bare Cu(111), surface Cu atom (bonded to 9 Cu, and to Al of the adsorbate; level with the adsorbate-free surface's top heavy atom; one of 2 alike) beside intact adsorbed AlMe2Cl, coverage 1.14 per nm²; RPBE ΔSCF on r²SCAN+rVV10 geometries (remark: its lab check passed, but had no case like this); EB(Cu 2p3/2) (EF = 0, calibrated to one experimental line) 932.74 eV; Cu 2p3/2 binding energy shift relative to the substrate peak -0.07 eV